{"compound": "MgIn2Sb(010) slab", "space_group": "Cm, monoclinic", "system": "4.1 Å film", "method": "PBEsol", "γ_surf [J m⁻²]": 0.51}
{"compound": "NiAl2", "space_group": "Immm", "system": "(001) surface, 4.0 Å film", "method": "r²SCAN", "remark": "doubtful: it includes the strain energy of another functional's geometry", "γ_surf [J m⁻²]": 1.73}
{"compound": "chalcopyrite copper aluminum disulfide(110) slab", "space_group": "I-42d, tetragonal", "system": "3.8 Å film", "method": "PBEsol", "remark": "doubtful: it includes the strain energy of another functional's geometry", "γ_surf [J m⁻²]": 0.60}
{"compound": "NbVCO(11-20) slab", "space_group": "R3m, rhombohedral", "system": "9.1 Å film", "method": "PBEsol", "γ_surf [J m⁻²]": 2.60}
{"compound": "4H-Cu", "space_group": "P63/mmc", "system": "(0001) surface, 10.5 Å film", "method": "PBE+D3", "remark": "doubtful: it includes the strain energy of another functional's geometry", "γ_surf [J m⁻²]": 2.15, "expt.": "Cu (Fm-3m): mean surface energy = 1.7 J/m² (solid-vapor)"}
{"compound": "ordered Zr0.5Ti0.5S2(010) slab", "space_group": "P2_1/m, monoclinic", "system": "7.3 Å film", "method": "PBEsol", "γ_surf [J m⁻²]": 0.74}
{"compound": "LiAg2Cd(110) slab", "space_group": "Fm-3m, cubic", "system": "9.1 Å film", "method": "PBEsol+D3(BJ)", "remark": "doubtful: it includes the strain energy of another functional's geometry", "γ_surf [J m⁻²]": 1.40}
{"compound": "MnP-type nickel monosilicide(001) slab", "system": "11.2 Å film", "method": "PBEsol", "remark": "doubtful: it includes the strain energy of another functional's geometry", "γ_surf [J m⁻²]": 2.08}
{"compound": "rock-salt zirconium nitride(001) slab", "system": "4.6 Å film", "method": "MACE-MPA-0 (machine-learned potential)", "γ_surf [J m⁻²]": 1.34}
{"compound": "germanium monosulfide(11-20) slab", "space_group": "R3m, rhombohedral", "system": "15.0 Å film", "method": "PBEsol", "remark": "doubtful: the cells may differ in a second way, such as a distortion that only some of them made, so their differences needn't come from the stated change", "γ_surf [J m⁻²]": 0.33}
{"compound": "fcc palladium(111) slab", "system": "11.2 Å film", "method": "PW91", "remark": "doubtful: it includes the strain energy of another functional's geometry", "γ_surf [J m⁻²]": 1.22, "expt.": "Pd (fcc, Fm-3m): mean surface energy = 2.1 J/m²"}
{"compound": "ordered InP0.4As0.2Sb0.4(010) slab", "space_group": "Cm, monoclinic", "system": "8.7 Å film", "method": "PET-OMat-S (machine-learned potential)", "γ_surf [J m⁻²]": 0.41}